Calculated properties

## B2 W₀.₅Mo₀.₅ (space group No. 221)
PBE results
atomic volume: 16.0 A^3/atom